formula, system, method, remark, IR band intensity per simulation cell (electric field along the surface normal) [km/mol]
α-cristobalite SiO2(101) with 4.9 single silanols per nm², "band of the Mo-O stretch of O bonded to Mo and Si (mixed with the Si-O stretch of O bonded to Mo and Si; one mode per cell) at the reacting site before the step O-MoCl4* + AlEt3 → O-MoEtCl3* + AlEt2Cl (earlier: MoCl5 binds at O-H and loses Cl as HCl), 1.6 nm² cell", rev-vdW-DF2, not checked against measurements, 350